First-principles data

bare Mo(110) surface, inhibitor layer of (diethylamino)trimethylsilane (bound by SiMe3(NEt2) → C4H10N* + SiC3H9*), 1.54 nm² supercell, coverage of 0.7 molecules/nm²
functional: r²SCAN+rVV10
mean d(N-Mo) of the bonds to the surface: 2.21 Å
mean Bader charge summed over the atoms of a molecule's largest adsorbed fragment: -0.58 e
shift in the slab cell's dipole moment on inhibitor coverage, relative to the uninhibited surface (positive end towards vacuum counted as positive): 0.86 e Å

model native oxide of Mo: a-MoO3, 4.1 OH nm⁻², inhibitor layer of aniline (bound by aniline + OH* → C6H6N* + H2O), 1.46 nm² supercell, coverage of 0.7 molecules/nm²
functional: r²SCAN+rVV10
remark: one patch of a glass that a learned potential made; this layer may not form
mean d(N-Mo) of the bonds to the surface: 1.92 Å
mean Bader charge summed over the atoms of a molecule's largest adsorbed fragment: -0.09 e
shift in the slab cell's dipole moment on inhibitor coverage, relative to the uninhibited surface (positive end towards vacuum counted as positive): 0.61 e Å